| Formula | Symmetry | Functional | Result |
|---|---|---|---|
| HfFeSi$_{2}$ | #71 | r²SCAN | nearest-neighbour Fe–Si distance 2.32 angstrom; closest Si–Si contact distance 2.33 angstrom; nearest-neighbour Hf–Si distance 2.70 angstrom |
| CsTc(PO$_{4}$)$_{2}$ | #148 | r²SCAN | nearest-neighbour P–O distance 1.48 angstrom; nearest-neighbour Tc–O distance 1.94 angstrom; nearest-neighbour Cs–O distance 3.14 angstrom |
| NaCd$_{2}$AlO$_{4}$ | #121 | HSE06 | calculated direct band gap 3.14 eV; calculated E$_{gap}$ with SO coupling 2.79 eV |
| KAgZrTe3 | P21/m | r2SCAN+rVV10 | average volume of potassium atoms by Bader partitioning 21.7 Å^3; average volume of silver atoms by Bader partitioning 21.3 Å^3; average volume of zirconium atoms by Bader partitioning 15.1 Å^3; average volume of tellurium atoms by Bader partitioning 41.8 Å^3 |
| CeOAt | P4/nmm | r2SCAN+rVV10 | nearest-neighbour Ce–O distance 2.37 angstrom; nearest-neighbour Ce–At distance 3.53 angstrom |
| FePd$_{12}$Cu$_{6}$ | #148 | r²SCAN | magnetization M 0.28 Bohr magnetons per atom |
| Sc$_{2}$ZrAgO | #123 | r²SCAN | Sc-3d N(E$_{F}$) per eV per Sc atom 0.53; Zr-4d N(E$_{F}$) per eV per Zr atom 0.72; Ag-4d N(E$_{F}$) per eV per Ag atom 0.095; O-2p N(E$_{F}$) per eV per O atom 0.023 |
| LaCo2Ga2B | P4/mmm | r²SCAN | Ga 4s orbital occupancy per atom 1.1; band center ε_4s − E$_{F}$ of occupied Ga states -6.64 eV; Ga 4p orbital occupancy per atom 2.1; band center ε_4p − E$_{F}$ of occupied Ga states -3.00 eV; B 2p orbital occupancy per atom 2.5; band center ε_2p − E$_{F}$ of occupied B states -3.56 eV |